Simulation summary

According to r²SCAN, a neutral cobalt-on-niobium antisite in AlCo2Nb (No. 123) (32-atom cell) has a density of electronic states g(E) within roughly 0.4 eV on either side of the Fermi level of 0.669 states/eV per atom.

At the r²SCAN level, the Mn2B (101) surface (No. 140) (8.0 Å film) (remark: doubtful) shows a theoretical energy gap of 0.0 eV. Measurements on bulk Mn2B (phase not stated) find a band gap of 0 eV (a metal, no gap).

At the PBE level, the Cu3AuOS (11-20) surface (No. 160) (9.8 Å film) shows a surface energy of 0.4 J/m2.

At the PBEsol level, an antimony atom occupying a selenium lattice site in ordered CdSe0.5Te0.5 (No. 156) (1 in 9) shows an energy of substitution of 1.9 eV.